compound	case	theory	remark	result
gas-phase reaction GaMe2(OCH2CF3) → GaMe2 + OCH2CF3	-	ωB97M-V//PBE0-D3(BJ)	not checked against measurements	BDE at 298 K 416.7 kJ/mol; reaction free energy at 298 K and 1 bar 362 kJ/mol; reaction free energy at 500 K and 1 bar 322 kJ/mol; reaction free energy at 700 K and 1 bar 282 kJ/mol
gas-phase reaction Ag(dmap) → Ag + dmap	dmap: 1-dimethylamino-2-propoxo	ωB97M-V//PBE0-D3(BJ) in PySCF	not checked against measurements	BDE at 298 K 222.9 kJ/mol
gas-phase reaction CoI(CO)4 → Co(CO)4 + I	-	ωB97M-V//PBE0-D3(BJ)	unsure, as CCSD(T) disagrees	BDE at 298 K 139.1 kJ/mol; reaction free energy at 298 K and 1 bar 96 kJ/mol; reaction free energy at 500 K and 1 bar 67 kJ/mol; reaction free energy at 700 K and 1 bar 37 kJ/mol
gas-phase reaction Pd(CO)2 → Pd(CO) + CO	-	ωB97M-V//PBE0-D3(BJ)	not checked against measurements	BDE at 298 K 122.2 kJ/mol; reaction free energy at 298 K and 1 bar 83 kJ/mol; reaction free energy at 500 K and 1 bar 56 kJ/mol; reaction free energy at 700 K and 1 bar 29 kJ/mol
gas-phase reaction NiMe2(cod) → NiMe(cod) + Me	cod: 1,5-cyclooctadiene	ωB97M(2)//PBE0-D3(BJ)	far from the other functionals	BDE at 298 K 264.3 kJ/mol
gas-phase reaction CrF3 → CrF2 + F	-	r2SCAN-D4//PBE0-D3(BJ)	-	BDE at 298 K 470.1 kJ/mol
gas-phase reaction Ge(dmae)2 → Ge(dmae) + dmae	dmae: 2-dimethylaminoethoxo	ωB97M(2)//PBE0-D3(BJ)	not checked against measurements	BDE at 298 K 407.7 kJ/mol
gas-phase reaction CHCl3 → CHCl2 + Cl	-	r2SCAN-D4//PBE0-D3(BJ)	-	BDE at 298 K 291.9 kJ/mol